First-principles data

Within optB88-vdW//rev-vdW-DF2, atomic H adsorbed on Ru(0001) precovered with 9.8 NH per nm² (1.02 nm² cell) (remark: the same calculation in rev-vdW-DF2 missed its lab check on clean surfaces) is found to have a formation energy referenced to gas-phase H₂ of -0.11 eV and a change in adsorbate binding energy from the clean surface (positive = weakened, negative = strengthened) of 0.45 eV. SiN adsorbed on Rh(111) was studied in rev-vdW-DF2 (remark: this method missed its lab check), where its formation energy referenced to gas-phase NH₃, SiH₄ and H₂ equals -0.61 eV. Within DD-PBE0, interstitial O₂ in amorphous In-Zn-O (In:Zn = 2:1) (at a site beside a void where it rests at charge 0 as a triplet O2 molecule, with O bonded to Zn at 2.20 Å, and O bonded to Zn at 2.22 Å, Fermi level at the conduction band minimum, against O2 gas) (remark: a learned potential made the glass; not checked against measurements, and a related check on crystals missed; without dispersion; one site in one model) is found to have a formation energy at charge 0 of 1.45 eV and a formation energy at charge -2 of -0.65 eV. Within rev-vdW-DF2, MoN(CO)₂ on Mo(110) (remark: this method missed its lab check) is found to have a formation energy E_f with respect to solid molybdenum and gaseous CH₄, H₂O, NH₃ and H₂ of 0.81 eV. the PF adsorbate on the Ni/Si-terminated NiSi(111) facet was studied in RPBE//rev-vdW-DF2 (remark: the same calculation in rev-vdW-DF2 missed its lab check), where its formation energy referenced to gas-phase HF, PH₃ and H₂ equals -0.73 eV. Within r2SCAN+rVV10//rev-vdW-DF2, atomic H adsorbed on Si-terminated tetragonal MoSi2(112) precovered with 4.0 N(CH3)2 per nm² (1.24 nm² cell) (remark: the same calculation in rev-vdW-DF2 missed its lab check on clean surfaces) is found to have a formation energy referenced to gas-phase H₂ of -0.38 eV and a change in adsorbate binding energy from the clean surface (positive = weakened, negative = strengthened) of 0.24 eV. oxygen vacancy in amorphous InGaZnO₄ (mean over 5 sites with 1 In + 3 Zn around the O site, Fermi level at the conduction band minimum, against ½O2) was studied in hybrid DFT (HSE06) (remark: a learned potential made the glass; not checked against measurements; some of its traps are shallow in r2SCAN, and may ionise in a larger cell), where its formation energy at charge 0 equals 3.37 eV. Within optB88-vdW//rev-vdW-DF2, Ir(C2H5)(CO)3 adsorbed on Ir(111) (remark: the same calculation in rev-vdW-DF2 missed its lab check; a ligand is bound by another atom than usual; some starts fell apart, so it may be short-lived) is found to have a ΔEf [Ir(s), CH₄(g), H₂O(g), H₂(g) reference] of 4.35 eV.